Calculated properties

Cs in Fm-3m, (111) surface, ending in Cs over Cs
functional: DFT-r2SCAN
outer atoms move out from slab middle (Cs): 0.00 Å

orthorhombic RhLa$_2$N$_3$ in Immm, #71, (001) face, top layer N, then La
functional: DFT-r2SCAN
outer atoms move out from slab middle (N): -0.02 Å

triclinic C$_{26}$H$_{36}$Cd$_2$N$_2$S$_6$ in P$\bar{1}$, #2, ($\bar{1}$11) face, top layer H (out of HS), then H, C (out of CH), half a layer of H, H (out of CH), H$_2$S, C, S (out of HS) and CdNH$_2$
functional: r2SCAN+rVV10
outer atoms move out from slab middle (H): -0.74 Å

rhombohedral CrMn$_3$S$_6$ in R$\bar{3}$, #148, (10$\bar{1}$0) face, top layer CrMn3S6, then CrMn3S6
functional: DFT-r2SCAN
outer atoms move out from slab middle (Cr): -0.49 Å

tetragonal Cr$_2$CaP$_2$ in I4/mmm, #139, (101) face, top layer P, then Cr
functional: DFT-r2SCAN
outer atoms move out from slab middle (P): -0.06 Å

cubic Rh$_6$La$_2$B in Fm$\bar{3}$m, #225, (110) face, top layer half a layer of Rh, then La$_2$Rh$_2$B
functional: DFT-r2SCAN
outer atoms move out from slab middle (Rh): -0.33 Å

monoclinic Sn$_2$GeF$_8$ in C2/m, #12, (001) face, top layer Sn, then F
functional: r2SCAN+rVV10
outer atoms move out from slab middle (Sn): -0.01 Å

monoclinic Ca$_3$Ge$_2$P$_4$ in P2$_1$/c, #14, (010) face, top layer Ca$_2$P, then P
functional: DFT-r2SCAN
outer atoms move out from slab middle (P): 0.07 Å

Be2C in Fm-3m, (110) surface, ending in half a plane of Be2C over Be2C
functional: DFT-r2SCAN
outer atoms move out from slab middle (Be): -0.08 Å
outer atoms move out from slab middle (C): -0.06 Å

monoclinic BaSiO$_3$ in C2/c, #15, (110) face, top layer half a layer of Ba, then O, O, Ba and Si
functional: DFT-r2SCAN
outer atoms move out from slab middle (Ba): -0.20 Å

cubic AlSb in F$\bar{4}$3m, #216, (100) face, top layer half a layer of Al, then Sb
functional: r2SCAN+rVV10
outer atoms move out from slab middle (Al): -1.65 Å

monoclinic Ni$_7$Fe$_5$ in C2/m, #12, (31$\bar{2}$) face, top layer Ni7Fe5, then Ni7Fe5
functional: DFT-r2SCAN
outer atoms move out from slab middle (Fe): -0.04 Å
outer atoms move out from slab middle (Ni): -0.02 Å

K2NiF4-type Ba2RuO4 in I4/mmm, (001) surface, ending in O over Ba
functional: DFT-r2SCAN
outer atoms move out from slab middle (O): -0.03 Å

cubic Pb$_3$P$_2$S$_8$ in P2$_1$3, #198, (100) face, top layer S (out of 3 S), then S, Pb, 2 S (out of 3 S) and P
functional: r2SCAN+rVV10
outer atoms move out from slab middle (S): 0.16 Å

tetragonal Zn$_2$LaPN$_4$ in I$\bar{4}$2m, #121, (101) face, top layer half a layer of La, then N
functional: DFT-r2SCAN
outer atoms move out from slab middle (La): -0.18 Å

orthorhombic ZnHg$_2$S$_3$ in Cmc2$_1$, #36, (100) face, top layer HgS, then ZnS
functional: DFT-r2SCAN
outer atoms move out from slab middle (S): 0.12 Å
outer atoms move out from slab middle (Hg): -0.46 Å

monoclinic MnNaF$_4$ in P2$_1$/c, #14, (001) face, top layer F, then F and NaMn
functional: r2SCAN+U
outer atoms move out from slab middle (F): -0.12 Å

stibnite-type Bi$_2$S$_3$, (100) face, top layer S, then Bi
functional: r2SCAN+rVV10
outer atoms move out from slab middle (S): 0.10 Å

tetragonal Sc$_4$AsSe$_4$ in I4/m, #87, (110) face, top layer half a layer of As, then Sc
functional: DFT-r2SCAN
outer atoms move out from slab middle (As): 0.01 Å

tetragonal Ag$_2$YSi$_2$ in I4/mmm, #139, (101) face, top layer half a layer of Y, then Ag
functional: DFT-r2SCAN
outer atoms move out from slab middle (Y): -0.44 Å

Cs3NaPt2(CN)8·3H2O in C2/c, (010) surface, ending in Cs (out of CsH2) over Pt2C8N6, 2 N, 2 H (out of CsH2) and 4 H
functional: r2SCAN+rVV10
outer atoms move out from slab middle (Cs): -0.11 Å

cubic Al$_{20}$Ti$_2$La in Fd$\bar{3}$m, #227, (110) face, top layer 1.5 Al (out of 5 Al), then half a layer of TiAl, 2 Al, 3.5 Al (out of 5 Al) and LaTiAl$_5$
functional: DFT-r2SCAN
outer atoms move out from slab middle (Al): -0.20 Å

cubic TiPbO$_3$ in Pm$\bar{3}$m, #221, (310) face, top layer half a layer of O, then PbTiO
functional: DFT-r2SCAN
outer atoms move out from slab middle (O): -0.08 Å

orthorhombic AlSc$_3$O in Cmcm, #63, (010) face, top layer half a layer of O, then Sc
functional: DFT-r2SCAN
outer atoms move out from slab middle (O): -0.28 Å